Simulation summary

According to the study of adsorption in HSE06 (starting from r²SCAN's structures), a (001) slab of Nb4N5 (space group No. 115) has a DFT-HSE06 adsorption energy of atomic hydrogen of -1.45 eV.
At the the study of adsorption in HSE06 (starting from r²SCAN's structures) level, a (100) slab of zircon-type LuVO4 (space group No. 141) shows a DFT-HSE06 adsorption energy of atomic hydrogen of -0.28 eV.
According to the study of adsorption in HSE06 (starting from r²SCAN's structures), a (001) slab of Zr3Ga (space group No. 51) has a DFT-HSE06 adsorption energy of atomic hydrogen of -0.45 eV.
According to the study of adsorption in HSE06 (starting from r²SCAN's structures), a (10-10) slab of ScHf3N4 (space group No. 164) has a DFT-HSE06 adsorption energy of atomic hydrogen of -1.05 eV, a DFT-HSE06 adsorption energy of atomic nitrogen of -0.58 eV and a ΔΔE_ads(H − N) from HSE06 hybrid DFT of -0.47 eV.